DFT results

Formula & Method & Remark & Result \\
\hline
HfSn/Ga₂AsP(001) interface & r²SCAN with HSE06 band edges & this method failed its lab check & electron injection barrier 0.91 eV; hole injection barrier 0.90 eV \\
PdTe on Si(110) & r²SCAN with HSE06 band edges & this method failed its lab check & electron injection barrier 0.57 eV; hole injection barrier 0.55 eV \\
ZrN(100)/Lu₂O₃(100) & r²SCAN+rVV10 with HSE06 band edges & this method failed a lab check: a barrier's change between two metals on one substrate & electron injection barrier 1.00 eV; hole injection barrier 4.71 eV \\
F-43m CdSe(110) on Fd-3m Ca2Ta2O7(110) & r²SCAN+rVV10 & - & work per unit area to separate the interface into two free surfaces 0.36 J m-2; shortest interatomic distance across the interface 2.28 angstrom; interface dipole Δ 0.26 eV \\